With rev-vdW-DF2, we obtain for the band of the Si-O stretch of OH bonded to Si (the lower in wavenumber of 2 such; 3 modes per cell) at the reacting site before the step O-H* + HfCl4 → O-HfCl3* + HCl on (10-10) surface of α-quartz SiO2 bearing 7.6 vicinal silanols per nm² (cell area 1.3 nm²) (remark: not checked against measurements) an out-of-plane IR intensity per cell of 23 km/mol.